Compound	Symmetry	Case	measured	Functional	Formation energy [eV per atom]
orthorhombic Ti2La2O7	Cmc21	-	-	r²SCAN	-3.65
LiPdIn2	Fm-3m	-	-	r²SCAN	-0.52
CaMg3C4O12	R32	-	formation enthalpy = -4529.6 kJ/mol (huntite, 298.15 K)	r²SCAN	-2.26
Sm2Ir2Ga	Immm	-	-	r²SCAN	-0.88
Al3Y5	P63/mcm	-	-	r²SCAN	-0.33
PbTl4Te3	I4cm	nonmagnetic calculation	-	r²SCAN+rVV10	-0.39
VTi8La7Sb8O48	P312	-	-	r²SCANh	-2.79
Ga2Mg2BaN4	Cm	-	-	r²SCAN	-0.80
HgAg2Ca2	C2/m	-	-	r²SCAN+rVV10	-0.38
Pb2Ni2MgLa	P-3m1	-	-	r²SCAN	-0.31
CuGa	Pnma	-	-	r²SCAN	-0.05
RhSc8Gd7O16	C2/m	-	-	r²SCAN	-2.85
ScBa2SbO6	Fm-3m	-	-	r²SCAN+rVV10	-3.04
Cu4SrSi	P-6m2	-	-	r²SCAN	-0.13
HfGeTe	P4/nmm	-	-	GGA-PBEsol	-0.74
GaCuOSe	P21/c	-	-	r²SCAN	-1.00
IrNd2	Pnma	-	-	r²SCAN	-0.64
PtNiCa2P2	Pmc21	-	-	r²SCAN	-1.15
perovskite HfCaO3	-	-	formation enthalpy = -433 kcal/mol (298 K)	HSE	-3.46
trigonal BaSi2	-	-	BaSi2 (Pnma): formation enthalpy = -36.6 kcal/mol (298 K)	r²SCAN	-0.42
SnGa4As2Te	I-42m	-	-	r²SCAN+rVV10	-0.26
sulvanite Cu3NbTe4	P-43m	-	-	HSEsol	-0.40
double perovskite BiYBa2O6	Fm-3m	-	-	r²SCAN+rVV10	-2.74
ZnBe3Ti2	P63/mmc	-	-	r²SCAN	-0.25
NbV2	Fd-3m	-	-	r²SCAN	-0.05
GaCo4Y4	C2/m	-	-	r²SCAN+rVV10	-0.21
Ni21La2B6	Fm-3m	-	-	r²SCAN	-0.24
YGa3	P63/mmc	-	-	r²SCAN	-0.58
Mg2SrBa3Si4O14	Cm	-	-	r²SCAN	-3.23
Na2Mg5InSn2	I4/mmm	-	-	r²SCAN	-0.20
Mg5MnRh6	Cmmm	-	-	r²SCAN	-0.47
monoclinic NbTe2	C2/m	-	-	vdW-DF-cx	-0.47